EAM (force field) run on Zr2CoAl8 [P4/mmm] (remark: doubtful: it relaxed to a cell whose proportions differ from the given one's by over 8%) finished: G_Hill = 10.99 GPa, aggregate Young's modulus Y (VRH) = 31.08 GPa, elastic stiffness constant C11 = 71.80 GPa, elastic stiffness constant C12 = 64.26 GPa, elastic stiffness constant C13 = 53.40 GPa, elastic stiffness constant C33 = 64.65 GPa
DFT-r2SCAN run on La2Rh4CoNiB2 [I4/mmm] finished: softest optical mode frequency at q = 0 (negative if unstable) = 60.41 cm^-1
EAM (force field) run on Pd2Ni [I4/mmm], +2% strain applied along the [001] axis finished: V/N = 14 Å³/atom
optB88-vdW run on CaBr2Cl2 [P-1] (remark: doubtful) finished: conduction-band effective mass = 1.12 mₑ
DFT (LDA) run on Ca3AlO [Pm-3m], -1% strain applied along the [110] axis (remark: doubtful: the k-mesh, or the interpolation on it, may be too coarse) finished: V/N = 21 Å³/atom
DFT-PBEsol run on MgCu2VTe4 [I-42m], cell parameters taken from MgCu2SnTe4 finished: softest optical mode frequency at q = 0 (negative if unstable) = 53.75 cm^-1
SevenNet-l3i5 (machine-learned potential) run on ordered SrSe0.5Te0.5 [R3m] finished: V/N = 35 Å³/atom
DFT-PBEsol run on LaZn3Si [I4mm] finished: DOS within ~0.2 eV of EF = 0.279 states/eV per atom, G_Hill = 57.26 GPa, aggregate Young's modulus Y (VRH) = 141.4 GPa, elastic stiffness constant C11 = 154.2 GPa, elastic stiffness constant C12 = 48.89 GPa, elastic stiffness constant C13 = 64.98 GPa
DFT (LDA) run on Ga3Al4P6Sb [R3m] (remark: doubtful: it includes the strain energy of another functional's geometry) finished: formation energy = -0.4 eV atom⁻¹
rSCAN run on ZrTi5O6 [P-62m] (remark: doubtful: it includes the strain energy of another functional's geometry) finished: formation energy = -2.9 eV atom⁻¹
DFT-HSE06 run on BaAl2Si2O8 [P-3] finished: calculated smallest direct gap = 6.902 eV
AM05 run on B3N2P [I-4m2] finished: V/N = 8 Å³/atom